Ti4Si2CN (space group P-3m1, #164) | r2SCAN meta-GGA | volume 12.6 Å³ per atom
Na2ZnSnCl6 (space group R3), on the lattice of Na2CdSnCl6 | r²SCAN+SOC | calculated smallest direct gap 3.463 eV
Sc4SiSeS2 (space group P2/m, #10) | DFT (PBEsol) | density of states within about 0.2 eV of the Fermi level 0.389 states/eV per atom | shear modulus (Hill average) 59.82 GPa | Young's modulus (Hill average) 148.2 GPa | Poisson's ratio (Hill average) 0.239 | longitudinal speed of sound in a polycrystal 6.631 km/s | transverse speed of sound in a polycrystal 3.885 km/s
Hf2WAl3 (space group R-3m, #166) | r2SCAN meta-GGA | resistivity times mean free path, ρλ (along c) 9.957 10⁻¹⁶ Ω m²
CuCd2InS4 (space group I-42m, #121) | DFT (PBEsol) | energy of formation -0.57 eV per atom
Ga3BN3As (space group P3m1, #156) | HSE06 hybrid DFT | transverse speed of sound in a polycrystal 4.481 km/s | elastic Debye temperature 645.1 K
Zr2Zn3Ge (space group Pmm2, #25) | SG4 | volume 16.6 Å³ per atom
Ir2CuTa (space group Fm-3m, #225) | HSE06 hybrid DFT | volume 14.4 Å³ per atom
TiGeSi (space group Cmmm) | r2SCAN meta-GGA | density of states within about 0.2 eV of the Fermi level 0.800 states/eV per atom | Drude plasma energy (mean over directions) 5.462 eV | resistivity times mean free path, ρλ (mean over directions) 8.767 10⁻¹⁶ Ω m²
Ba3ZnO4 (space group Cmmm, #65) | DFT (PBEsol) | mean electronic relative permittivity 4.782 | long-wavelength refractive index (mean over directions) 2.187
LiRuO3 (space group P2_1/m, #11) | DFT (PBEsol) | energy of formation -1.29 eV per atom
WMo4C5 (space group P-6m2) | r2SCAN meta-GGA | resistivity from phonons at 300 K (in the basal plane) 8.489 μΩ cm | resistivity from phonons at 300 K (along c) 12.30 μΩ cm | electron-phonon coupling constant λ 0.178 | electrons' mean free path at 300 K 22.24 nm